According to rev-vdW-DF2, the (10-10) surface of delta′-NbN (P63/mmc) (7.7 Å film) has a D(E) averaged from about 0.2 eV below to about 0.2 eV above EF of 0.469 states/eV per atom.
According to PBE, a (110) slab of Mo1 N1 (I4/mmm) (4.0 Å thick) has a D(E) averaged from about 0.2 eV below to about 0.2 eV above EF of 0.435 states/eV per atom.